Simulation summary

crystal, system, theory, remark, average bond length for the stretching mode [Å], Cartesian harmonic force constant k coupling the two atoms along their bond [eV/Å²], relative contribution of the named vibration to the band [%]
α-cristobalite SiO2(101) with 4.9 single silanols per nm², "band of the Si-O stretch of O bonded to Ru and Si (one mode per cell) at the reacting site after the step O-H* + RuCpEt(CO)2 → O-Ru(C5H5)(CO)2* + C2H6, 1.6 nm² cell", r2SCAN+rVV10, the product may have lower forms, 1.601, 29.4, 79